Calculated properties

Within harmonic transition-state theory on rev-vdW-DF2, Si2Cl6* dissociation to SiCl2SiCl3* and Cl* on the Co/Si-terminated CoSi(100) surface at a preadsorbed PF3 coverage of 3.4 nm⁻² (supercell area of 1.17 nm²) (remark: this method missed its lab check on clean surfaces' barriers; may be too fast, as any rise to the separated fragments isn't counted) is found to have a lg(k_fwd/s⁻¹) at 200 °C of 11.0, a lg(k_fwd/s⁻¹) at 300 °C of 11.3, a lg(k_fwd/s⁻¹) at 400 °C of 11.5 and a log10 of the reactive sticking coefficient at 300 °C, neglecting site blocking by the layer of 0.0. Within HSE06, a Si–Ti defect pair (SiZr–TiZr) in m-zirconia (ground-state configuration in each charge state) (remark: not checked against measurements) is found to have a hydrostatic strain-induced shift in formation energy for charge state q = 0 at ΔV/V = -1.5% of -63 meV, a hydrostatic strain-induced shift in formation energy for charge state q = 0 at ΔV/V = +1.5% of 48 meV, a formation enthalpy change of the defect in charge state 0 with -2% equibiaxial strain in the (001) plane of -568 meV, a formation enthalpy change of the defect in charge state 0 with +2% equibiaxial strain in the (001) plane of 299 meV, a ΔE^f (q = 0, σ ∥ [100], ε = -1%) of -52 meV and a ΔE^f (q = 0, σ ∥ [100], ε = +1%) of 50 meV. Mo-site Co paired with a neighbouring Te vacancy in free-standing ML 2H-MoTe2 was studied in r2SCAN+rVV10 (remark: not checked against measurements), where its formation energy when neutral (from hcp Co, bcc Mo and solid Te) equals 3.17 eV. Within r2SCAN, an In atom (bonded to 5 O; 3.91 Å from the defect) at interstitial H (charge +1; as a hydroxyl; nearest metals Ga at 2.7 Å, In at 2.7 Å, In at 2.8 Å, In at 2.9 Å and In at 3.0 Å) in amorphous In-Ga-Zn-O (In:Ga:Zn = 4:1:1) (remark: not checked against measurements; a learned potential made the glass; includes a lasting rearrangement of the glass; without the cell's charged background, about 0.2 eV higher per unit of positive charge; with the core hole its sign may differ) is found to have an initial-state ΔBE(In 1s) vs. the In mean in the defect-free film of 0.02 eV and a defect-induced initial-state shift in the In 1s binding energy of the same atom of 0.02 eV. An O atom (bonded to 2 In and 1 Ga; 3.12 Å from the defect) at an O vacancy holding one H (charge +1; as H on metal; the missing O was bonded to 3 In and 1 Ga; nearest metals In at 2.5 Å, In at 2.5 Å, In at 2.7 Å, Ga at 2.7 Å and In at 3.0 Å) in amorphous In-Ga-O with In:Ga = 1:1 was studied in r2SCAN (remark: not checked against measurements; a learned potential made the glass; includes a lasting rearrangement of the glass; without the cell's charged background, about 0.2 eV higher per unit of positive charge; with the core hole its sign may differ), where its initial-state ΔBE(O 1s) vs. the O mean in the defect-free film equals -0.20 eV and its defect-induced initial-state shift in the O 1s binding energy of the same atom equals 0.06 eV. Within G0W0@ωB97X-D3(BJ)//ωB97X-D3(BJ), gaseous SiF2(NEtMe) (name: (ethylmethylamido)difluorosilicon) (remark: not checked against measurements) is found to have an electron binding energy of occupied level 1, numbered downward from the highest with degenerate levels taken together of 8.5 eV, an electron binding energy of occupied level 2, numbered downward from the highest with degenerate levels taken together of 9.5 eV, an electron binding energy of occupied level 3, numbered downward from the highest with degenerate levels taken together of 10.3 eV, an electron binding energy of occupied level 4, numbered downward from the highest with degenerate levels taken together of 12.7 eV, an electron binding energy of occupied level 5, numbered downward from the highest with degenerate levels taken together of 13.2 eV and an electron binding energy of occupied level 6, numbered downward from the highest with degenerate levels taken together of 13.6 eV. Within rev-vdW-DF2 on r2SCAN+rVV10 geometries, the reaction Si-H + NH3 → Si-NH2 + H2 of one molecule with one Si-H bond in Si-rich a-SiN:H with 13 at.% H (Si52N56H16 model) (attacked Si[1H, 2N, 1Si] on a typical 1.49 Å bond, leaving H[1Si]) (remark: not checked against measurements; the glass is a bond-switching model) is found to have an energy of the molecular precursor state relative to the gas-phase molecule plus the empty glass of 0.97 eV. Within r2SCAN molecular dynamics, the recoil ejection of HfCl from the surface of initially bare monoclinic HfO2(-111), then modified (O replaced by 2 Cl: 1.5 per nm²) (kick along the outward normal to the group HfCl as a whole with ligands that it shared with its neighbours, which has 6 Hf-O, 1 Hf-Cl and 1 Cl-Hf bonds to the surface and whose Hf lies 2.49 Å below the highest atom, 1.31 nm² cell at 0 K, one trajectory after a recoil of 24.13 eV) is found to have a ΔE_pot(t = 96.6 fs) of 9.85 eV, a ΔE_pot(t = 115.99 fs) of 12.58 eV, a ΔE_pot(t = 138.43 fs) of 14.13 eV, a ΔE_pot(t = 164.83 fs) of 15.04 eV, a ΔE_pot(t = 191.07 fs) of 16.18 eV and a ΔE_pot(t = 219.35 fs) of 16.51 eV. Within r2SCAN, the 11 O atoms (those within 4 Å of the defect) at interstitial H (charge -1; as H on metal; nearest metals Ga at 1.8 Å, In at 2.1 Å, In at 2.4 Å, In at 3.3 Å and Ga at 3.5 Å) in amorphous In-Ga-O with In:Ga = 1:2 (remark: not checked against measurements; a learned potential made the glass; usually not the lowest form at this charge; includes a lasting rearrangement of the glass; without the cell's charged background, about 0.2 eV higher per unit of positive charge) is found to have an average O 1s XPS binding-energy shift (initial-state approximation, referenced to the same atoms without the defect) of -0.16 eV. A C–N defect pair (CSi–NC) in 4H-silicon carbide (ground-state configuration in each charge state) was studied in r2SCAN (remark: not checked against measurements), where its Ω_rel for q = +1 with EF at the valence-band maximum equals -8.5 Å3, its relaxation volume at charge +1, Fermi level at the bottom of the conduction band equals -8.1 Å3, its linear strain dependence of the formation energy under in-plane biaxial tension on (001), defect charge +1, Fermi level pinned at the valence band edge equals 116 meV/%, its lowest slope of formation energy vs. tensile strain among defect orientations, uniaxial stress along [100], charge +1, Fermi level at the valence band maximum equals -4 meV/% and its upper limit over orientations of the formation energy vs. tensile strain slope, uniaxial stress along [100], charge +1, Fermi energy at the valence band edge equals 147 meV/%. Within HSE06//r2SCAN+rVV10, the removal of one surface atom as SiF4(g) on (0001) face of β-Si3N4 (6.0 NH2 + 6.0 NH per nm²) after adsorption of 5.3 HF per nm² (1.50 nm² supercell) (remark: not checked against measurements; an upper bound) is found to have a minimum removal energy over the sites sampled, any ligands coming from the surface of 6.42 eV. A freestanding 1.24 nm (111) film of titanium disilicide [Fddd] (axes labelled so that a is shortest and c longest, 20-layer slab, both surfaces Si-terminated, cut plane 0.28 Å above the next Si layer, 4.4 O atoms/nm² in an ordered overlayer on the upper surface, T = 300 K, transport along [10-1]) was studied in RPBE on rescaled r2SCAN geometries (remark: not checked against measurements; partly reconstructed from the ideal cut; for the clean film: partly reconstructed from the ideal cut), where its ballistic conductance ratio G/G_clean (same crystallographic direction) equals 0.939. Within r2SCAN+rVV10//rev-vdW-DF2, Si3H8* → SiH3SiH2* + SiH3* on silicon-terminated tetragonal MoSi2(112) with 2.4 preadsorbed (CH3)3CN/nm² (supercell area of 1.65 nm²) (remark: the same calculation in rev-vdW-DF2 missed its lab check on clean surfaces' barriers; the barrier may be too high, as the path starts above the reactants' lowest state; the layer rearranges into a higher form than its reference, and a lower one may exist; only an estimate, as no saddle converged) is found to have an ETS − EIS, with the adsorbed reactant as initial state of 1.46 eV, an Ea,rev (from separately adsorbed products) of 2.25 eV and a transition-state energy referenced to the vapor-phase reactant of 1.07 eV. Within PBEsol ΔSCF on r2SCAN+rVV10 geometries, a surface Ta atom (bonded to 10 Ta, and to O and C of the adsorbate; 0.1 Å above the adsorbate-free surface's top heavy atom; one of 5 alike) beside the adsorbed product of the step W(CO)5* → W(CO)4* + CO* (earlier: W(CO)6 dissociates at its bond to CO) on uncovered (110) face of tantalum (surface concentration Γ = 0.81 nm⁻²) (remark: its lab check passed, but had no case like this; the product may have lower forms) is found to have a Ta 4f7/2 core-level binding energy relative to EF (calibrated against one experimental peak) of 22.24 eV and a Ta 4f7/2 core-level shift with respect to the substrate line of 0.67 eV. Vacancy-assisted vanadium migration in Ti2CN [I41/amd] (alloy with ordered site occupancy, diffusing atom at a Ti lattice site, forming a pair with a missing Ti atom) was studied in RPBE on r2SCAN geometries (remark: not checked against measurements; activation energies built on it missed their lab check), where its Em (3D) equals 3.97 eV and its highest saddle-point energy for solute jumps, relative to the most stable solute–vacancy pair equals 3.97 eV. Within r2SCAN, interstitial Mo (Mo_i) in Al8SbAs7 [F-43m] (ordered phase of the alloy) is found to have a minimum Mo–Al interatomic distance in charge state +2 of 2.61 Å, a minimum Mo–Al interatomic distance in charge state +1 of 2.57 Å and a minimum Mo–Al interatomic distance in charge state 0 of 2.56 Å. the reaction Ru(chd)(CO)2* → Ru(chd)(CO)* + CO* on Al/Ru-terminated RuAl(110) (chd: 1,3-cyclohexadiene) was studied in RPBE//rev-vdW-DF2 (remark: no saddle was found on the path), where its ΔE_max of the proposed path vs. adsorbed reactant equals 0.18 eV. Within r2SCAN with semicore states, an O atom (bonded to 1 Ga and 2 Zn at 1.80 to 1.96 Å) in amorphous Ga-Zn-O with Ga:Zn = 1:2 (sample 3, generated by quenching, no defect introduced) (remark: such values missed their lab check; a learned potential made the glass) is found to have a ¹⁷O quadrupole coupling C_Q (eQV_zz/h) of 4.75 MHz. Within r2SCAN, oxygen-vacancy–selenium complex near the interface of an amorphous SiO2 film on amorphous InGaZnO4 (d_int = 1.3 Å (in a-InGaZnO4, from interface #1)) (remark: one site in one model; a lower structure may be missing; includes a wider rearrangement of the stack; an unsure charge correction; not checked against measurements) is found to have a passivation reaction energy (negative if exothermic) exchanging atoms with trigonal Se (Fermi level at mid-gap of amorphous InGaZnO4) of 0.25 eV and a H2Se passivation energy with H2 as by-product, negative when exothermic, Fermi level mid-gap in amorphous InGaZnO4 of 0.08 eV. Within PBEsol on HSE06 geometries, a Si–H defect pair (Si_La–H_i) in A-lanthanum oxide (charge +1, spin 1/2, about C1 symmetry, nucleus: La with 7 O at 2.34 to 2.75 Å, 6.74 Å from the atom with the most spin) (remark: hardly checked against measurements for such a metal; this charge is never the stable one; probably depends on the cell's size; the orbital term is left out, and may be large; the isotropic part lacks core polarization) is found to have a ¹³⁹La isotropic hyperfine coupling constant of 25.9 MHz and a b(¹³⁹La) (A∥ = a_iso + 2b) of -0.36 MHz. An O atom (bonded to 1 In and 2 Ga at 1.88 to 2.12 Å) in amorphous In-Ga-O with In:Ga = 2:1 (sample 7, generated by quenching, no defect introduced) was studied in LAK on r2SCAN geometries (remark: such values missed their lab check; a learned potential made the glass), where its ¹⁷O quadrupole coupling C_Q (eQV_zz/h) equals 3.59 MHz. gaseous B(O)H (name: hydridooxoboron) was studied in binary-encounter-Bethe (BEB) theory on G0W0 levels//ωB97X-D3(BJ) (remark: not checked against measurements), where its total electron-impact ionization cross section at 15 eV equals 0.127 Å², its total electron-impact ionization cross section at 20 eV equals 0.834 Å², its total electron-impact ionization cross section at 30 eV equals 2.01 Å², its total electron-impact ionization cross section at 50 eV equals 3.11 Å², its total electron-impact ionization cross section at 70 eV equals 3.45 Å² and its total electron-impact ionization cross section at 100 eV equals 3.49 Å². Within r2SCAN+rVV10, a freestanding Ga2O3 membrane with (100) faces and 6 cation layers, taken from the β polymorph (C2/m) (indexed on a 12.2 × 3.0 × 5.8 Å cell, 2×1 supercell, clean, 1 Sc substituting for Ga per 35 Å² cell in the outermost cation layer) (remark: not checked against measurements; the k-mesh can miss a band edge) is found to have an ionization potential (IP) at the face nearest the dopants of 7.02 eV, an ionisation potential of the surface furthest from the dopants of 7.33 eV, a surface electron affinity on the side of the slab closer to the dopants of 4.05 eV, a χ (surface far from the dopants) of 4.37 eV and a calculated Eg (counting any surface states) of 3.0 eV. Within harmonic transition-state theory on r2SCAN+rVV10//rev-vdW-DF2, surface decomposition of AlF2I* to AlF2* + I* on the Al termination of Ni2Al3(10-11) (remark: the same calculation in rev-vdW-DF2 missed its lab check on barriers) is found to have a lg(k_fwd/s⁻¹) at 200 °C of 9.3, a lg(k_fwd/s⁻¹) at 300 °C of 9.9, a lg(k_fwd/s⁻¹) at 400 °C of 10.3, a 300 °C reverse rate constant per site at unit coverages, log10(k/s⁻¹) of 10.1 and a common logarithm of the reaction probability per molecule striking the surface from the gas at 300 °C of 0.0. Vacancy-assisted Pd migration in zirconium carbide [Fm-3m] (substitutional on the Zr site, paired with V_Zr) was studied in optB86b-vdW on r2SCAN geometries (remark: the same calculation in r2SCAN missed its lab check; a lower path may be missing), where its Q at fixed vacancy concentration equals 1.93 eV. Within HSE06, Fe on Ga's site next to N on O's site in beta-Ga2O3 [C2/m] (charge +1, spin 5/2, on the Ga site with 6 O at a mean 2.00 Å and the O site with 3 Ga at a mean 1.87 Å, about Cs symmetry, nucleus: Ga with 6 O at 1.93 to 2.07 Å, 3.07 Å from the atom with the most spin, mean of 2 alike) (remark: the isotropic part lacks core polarization) is found to have a Fermi contact term for ⁶⁹Ga of 3.55 MHz and a b(⁶⁹Ga) (axial hf term, A∥ = a + 2b) of 0.71 MHz. Within rev-vdW-DF2, the reaction Ru(dmpd)2* → Ru(CH3C(CH)CHC(CH2)CH3)(dmpd)* + H* on Ru(0001) precovered with 0.6 dmpd per nm² (1.59 nm² cell, dmpd: 2,4-dimethylpentadienyl) (remark: this method missed its lab check on clean surfaces' barriers) is found to have an ETS − EIS, with the adsorbed reactant as initial state of 0.20 eV and a coverage-induced shift of the transition-state energy from its clean-surface value, both relative to the gas phase of 0.19 eV. Interstitial C next to a vacancy of Ir in Ir [Fm-3m] was studied in RPBE + defect scattering theory, where its dilute-limit defect resistivity per at.% equals 5.38 μΩ cm per at.%. Gd-substituted GaN in the layered hexagonal phase, kept flat, with Gd at 33.3% cation-site occupancy (lattice-matched in plane to wurtzite (0001), biaxially strained by 0%, one SQS supercell (Ga32Gd16N48)) was studied in LDA (remark: not checked against measurements), where its energy relative to the wurtzite film equals 349.9 meV per formula unit. Within rev-vdW-DF2, the reaction NO* → N* + O* on Si-terminated HfSi(210) (axes b < c < a) (remark: not checked against measurements) is found to have a reaction energy with each species adsorbed separately of -3.13 eV. the bond-breaking step (CH3)2NNH2* → CH3N(CH2)NH2* + hydrogen adatom on rhodium (111) with a preadsorbed CH2CHCH2 density of 3.0 nm⁻² (supercell area of 1.01 nm²) was studied in harmonic transition-state theory on RPBE//rev-vdW-DF2 (remark: the barrier may be too high, as the path starts above the reactants' lowest state; the layer rearranges into a higher form than its reference, and a lower one may exist; may be too fast, as any rise to the separated fragments isn't counted; the reactant is unbound in this method, so this means little), where its lg(k_fwd/s⁻¹) at 200 °C equals 2.2, its lg(k_fwd/s⁻¹) at 300 °C equals 4.1 and its lg(k_fwd/s⁻¹) at 400 °C equals 5.5. Within r2SCAN+rVV10, the reaction O-AlMe(OiPr)* + N2O → O-Al(OMe)(OiPr)* + N2 (oxidant's insertion; following O-H* + AlMe2(OiPr) → O-AlMe(OiPr)* + CH4; the grafted Al is bonded to one O and one OH of the surface) on α-cristobalite SiO2(101) with a single-silanol surface concentration of 4.9 × 10¹⁴ cm⁻² (cell area 1.63 nm²) is found to have a TS bond length of the new Al-O bond of 1.87 Å, a TS bond length of the new C-O bond of 2.20 Å, a TS bond length of the scissile Al-C bond of 2.08 Å, a TS bond length of the scissile O-N bond of 1.53 Å and a lower limit on νi of the TS imaginary mode of 734 cm^-1.